An ordered monolayer of the phosphonic acid C11H23O3P (R-PO(OH)2 → RPO3H* + H*, R = undec-10-enyl, H* on a surface anion) on HfO2(-111) (monoclinic, clean surface) was studied in BEEF-vdW on rev-vdW-DF2 geometries (remark: not checked against measurements; a small difference, which magnifies errors; at one density or more, a proton has passed between the heads, so the equation gives their average form; at one density or more, protons moved, so the layer isn't quite the equation's product), where its energy change per molecule added on taking the packing density from 2.29 to 4.58 per nm² (negative if energy is released) equals -1.4 eV.
An inhibitor layer of aniline (bound by aniline → C6H6N* + H*) on bare C54-phase TiSi2(001) (1.57 nm² cell) was studied in r²SCAN+rVV10 (remark: this method missed its lab check on layers' densities and losses; the slab has a lower form), where its reaction energy per molecule for raising the grafting density from 0 to 0.6 nm⁻² equals -1.68 eV, its reaction energy per molecule for raising the grafting density from 0.6 to 1.3 nm⁻² equals -1.62 eV, its reaction energy per molecule for raising the grafting density from 1.3 to 1.9 nm⁻² equals -1.65 eV, its reaction energy per molecule for raising the grafting density from 1.9 to 2.6 nm⁻² equals -1.34 eV, its reaction energy per molecule for raising the grafting density from 2.6 to 3.2 nm⁻² equals -1.17 eV and its reaction energy per molecule for raising the grafting density from 3.2 to 3.8 nm⁻² equals -1.32 eV.
An ordered monolayer of the phosphonic acid C6H7O3P (R-PO(OH)2 → RPO3* + H2, R = phenyl) on bare W(110) was studied in optB88-vdW on rev-vdW-DF2 geometries (remark: not checked against measurements; a small difference, which magnifies errors), where its energy change per molecule added on taking the packing density from 3.54 to 4.04 per nm² (negative if energy is released) equals -5.0 eV and its energy change per molecule added on taking the packing density from 4.04 to 4.72 per nm² (negative if energy is released) equals -4.1 eV.
Within optB88-vdW on rev-vdW-DF2 geometries, an ordered monolayer of the carboxylic acid C3H6O2 (R-COOH → RCOO* + H*, R = ethyl, H* on a surface anion) on bare (101) surface of anatase TiO2 (remark: not checked against measurements; a small difference, which magnifies errors; at one density or more, protons moved, so the layer isn't quite the equation's product) is found to have an energy change per molecule added on taking the packing density from 3.45 to 5.17 per nm² (negative if energy is released) of -1.3 eV.
Within optB88-vdW//r²SCAN+rVV10, an inhibitor layer of benzoic acid (bound by PhCOOH + OH* → C7H5O2* + H2O) on methyl-terminated amorphous SiO2 with residual OH (2.8 Si-CH3 and 1.4 OH per nm²), a model of SiOCH (1.45 nm² cell) (remark: r2SCAN+rVV10 missed its lab check on layers' densities and losses; another form might fill its gaps; one patch of a glass that a learned potential made; the slab may have a lower form; this layer may not form) is found to have a reaction energy per molecule for raising the grafting density from 0 to 0.7 nm⁻² of -0.20 eV and a reaction energy per molecule for raising the grafting density from 0.7 to 1.4 nm⁻² of 0.80 eV.
An ordered monolayer of the thiol C2H6S (R-SH → RS* + ½ H2, R = ethyl) on clean TiN(100) surface was studied in r²SCAN+rVV10 on rev-vdW-DF2 geometries (remark: not checked against measurements; a small difference, which magnifies errors), where its energy change per molecule added on taking the packing density from 3.20 to 3.74 per nm² (negative if energy is released) equals -1.3 eV and its energy change per molecule added on taking the packing density from 3.74 to 4.48 per nm² (negative if energy is released) equals -1.4 eV.
Within r²SCAN+rVV10, an inhibitor layer of CF3C2H4SH (bound by CF3C2H4SH → C3H4SF3* + ½ H2) on clean Ru(0001) (1.57 nm² cell) (remark: this method missed its lab check on layers' densities and losses) is found to have a reaction energy per molecule for raising the grafting density from 0 to 0.6 nm⁻² of -2.68 eV, a reaction energy per molecule for raising the grafting density from 0.6 to 1.3 nm⁻² of -2.66 eV, a reaction energy per molecule for raising the grafting density from 1.3 to 1.9 nm⁻² of -2.62 eV, a reaction energy per molecule for raising the grafting density from 1.9 to 2.5 nm⁻² of -2.68 eV, a reaction energy per molecule for raising the grafting density from 2.5 to 3.2 nm⁻² of -2.62 eV and a reaction energy per molecule for raising the grafting density from 3.2 to 3.8 nm⁻² of -2.70 eV.
An ordered monolayer of the carboxylic acid C13H23F3O2 (R-COOH → RCOO* + ½ H2, R = 12,12,12-trifluorododecyl) on clean Cu(111) was studied in rev-vdW-DF2 (remark: not checked against measurements; a small difference, which magnifies errors), where its energy change per molecule added on taking the packing density from 3.04 to 3.64 per nm² (negative if energy is released) equals -1.5 eV and its energy change per molecule added on taking the packing density from 3.64 to 4.55 per nm² (negative if energy is released) equals -1.8 eV.
An ordered monolayer of the sulfonic acid C12H26O3S (R-SO3H → RSO3* + ½ H2, R = dodecyl) on bare Mo(110) was studied in r²SCAN+rVV10 on rev-vdW-DF2 geometries (remark: not checked against measurements; a small difference, which magnifies errors), where its energy change per molecule added on taking the packing density from 3.58 to 4.09 per nm² (negative if energy is released) equals -4.0 eV and its energy change per molecule added on taking the packing density from 4.09 to 4.77 per nm² (negative if energy is released) equals -4.2 eV.
An ordered monolayer of the thiol C2H6S (R-SH → RS* + H*, R = ethyl, H* on a surface anion) on clean Cu2O(111) surface was studied in BEEF-vdW on rev-vdW-DF2 geometries (remark: not checked against measurements; a non-stoichiometric surface may be more stable; a small difference, which magnifies errors; at one density or more, the molecules pull a cation off the surface, and may etch it; at one density or more, includes a rearrangement of the surface), where its energy change per molecule added on taking the packing density from 3.23 to 4.84 per nm² (negative if energy is released) equals -1.6 eV.
An ordered monolayer of the thiol C12H26S (R-SH → RS* + ½ H2, R = dodecyl) on clean Ag(111) was studied in BEEF-vdW on rev-vdW-DF2 geometries (remark: not checked against measurements; without the metal adatoms that real thiolates bind; a small difference, which magnifies errors), where its energy change per molecule added on taking the packing density from 3.97 to 4.63 per nm² (negative if energy is released) equals -1.6 eV and its energy change per molecule added on taking the packing density from 4.63 to 5.56 per nm² (negative if energy is released) equals -0.7 eV.
An inhibitor layer of iodoethane (bound by EtI + H* → C2H5* + HI) on amorphous Al2O3 with 7.2 OH per nm² (1.11 nm² cell) was studied in ωB97M-V//r²SCAN+rVV10 (remark: r2SCAN+rVV10 missed its lab check on layers' densities and losses; one patch of a glass that a learned potential made; the slab has a lower form), where its reaction energy per molecule for raising the grafting density from 0 to 0.9 nm⁻² equals 0.18 eV, its reaction energy per molecule for raising the grafting density from 0.9 to 1.8 nm⁻² equals 0.30 eV, its reaction energy per molecule for raising the grafting density from 1.8 to 2.7 nm⁻² equals 0.21 eV and its reaction energy per molecule for raising the grafting density from 2.7 to 3.6 nm⁻² equals 0.27 eV.
An ordered monolayer of the phosphonic acid C12H27O3P (R-PO(OH)2 → RPO3H* + H*, R = dodecyl, H* on a surface anion) on bare wurtzite ZnO(10-10) was studied in rev-vdW-DF2 (remark: not checked against measurements; a small difference, which magnifies errors; at one density or more, a proton has passed between the heads, so the equation gives their average form; at one density or more, protons moved, so the layer isn't quite the equation's product), where its energy change per molecule added on taking the packing density from 2.98 to 3.98 per nm² (negative if energy is released) equals -3.3 eV.
Within rev-vdW-DF2, an ordered monolayer of the sulfonic acid C12H26O3S (R-SO3H → RSO3* + ½ H2, R = dodecyl) on clean Co(0001) (remark: not checked against measurements; a small difference, which magnifies errors) is found to have an energy change per molecule added on taking the packing density from 3.17 to 3.81 per nm² (negative if energy is released) of -2.1 eV and an energy change per molecule added on taking the packing density from 3.81 to 4.76 per nm² (negative if energy is released) of -2.4 eV.
An ordered monolayer of the alkene C12H7F17 (Si-H* + R-CH=CH2 → Si-CH2CH2R*, R = 1H,1H,2H,2H-perfluorodecyl) on hydrogen-terminated silicon (100) 2×1 surface with one hydrogen atom on every dimer atom was studied in optB88-vdW on rev-vdW-DF2 geometries (remark: not checked against measurements; a small difference, which magnifies errors), where its energy change per molecule added on taking the packing density from 2.26 to 3.38 per nm² (negative if energy is released) equals -2.9 eV.
An inhibitor layer of acetic acid (bound by AcOH → C2H3O2* + ½ H2) on clean Pt(111) (1.67 nm² cell) was studied in RPBE//r²SCAN+rVV10 (remark: r2SCAN+rVV10 missed its lab check on layers' densities and losses), where its reaction energy per molecule for raising the grafting density from 4.8 to 6 nm⁻² equals 0.99 eV, its reaction energy per molecule for raising the grafting density from 6 to 6.6 nm⁻² equals 1.38 eV, its reaction energy per molecule for raising the grafting density from 6.6 to 7.2 nm⁻² equals 1.92 eV and its reaction energy per molecule for raising the grafting density from 7.2 to 7.8 nm⁻² equals 3.67 eV.
An ordered monolayer of the silanetriol C18H40O3Si (O-H* + R-Si(OH)3 → O-Si(OH)2R* + H2O, R = octadecyl) on β-Si3N4(0001) with 6.0 OH and 6.0 NH per nm² was studied in BEEF-vdW on rev-vdW-DF2 geometries (remark: not checked against measurements; the silanes aren't cross-linked; a small difference, which magnifies errors), where its energy change per molecule added on taking the packing density from 2.00 to 4.00 per nm² (negative if energy is released) equals -0.6 eV.
An inhibitor layer of butanethiol (bound by BuSH + OH* → C4H9S* + H2O) on native oxide of molybdenum, modeled as amorphous MoO3 with 4.1 OH per nm² (1.46 nm² cell) was studied in rev-vdW-DF2//r²SCAN+rVV10 (remark: r2SCAN+rVV10 missed its lab check on layers' densities and losses; one patch of a glass that a learned potential made; this layer may not form), where its reaction energy per molecule for raising the grafting density from 0 to 0.7 nm⁻² equals -0.07 eV, its reaction energy per molecule for raising the grafting density from 0.7 to 1.4 nm⁻² equals -0.27 eV, its reaction energy per molecule for raising the grafting density from 1.4 to 2 nm⁻² equals -0.11 eV, its reaction energy per molecule for raising the grafting density from 2 to 2.7 nm⁻² equals -0.01 eV and its reaction energy per molecule for raising the grafting density from 2.7 to 3.4 nm⁻² equals -0.55 eV.
Within optB88-vdW on rev-vdW-DF2 geometries, an ordered monolayer of the silanetriol C18H40O3Si (O-H* + R-Si(OH)3 → O-Si(OH)2R* + H2O, R = octadecyl) on 4H-SiC(0001), with one OH on each top Si atom (remark: not checked against measurements; on the hexagonally stacked one of this polytype's two terraces; the silanes aren't cross-linked; a small difference, which magnifies errors; at one density or more, a proton has passed between the heads, so the equation gives their average form) is found to have an energy change per molecule added on taking the packing density from 3.49 to 4.07 per nm² (negative if energy is released) of -2.8 eV.
Within r²SCAN+rVV10 on rev-vdW-DF2 geometries, an ordered monolayer of the carboxylic acid C9H18O2 (R-COOH → RCOO* + H*, R = octyl, H* on a surface anion) on bare monoclinic ZrO2(-111) (remark: not checked against measurements; a small difference, which magnifies errors) is found to have an energy change per molecule added on taking the packing density from 2.25 to 4.51 per nm² (negative if energy is released) of -2.1 eV.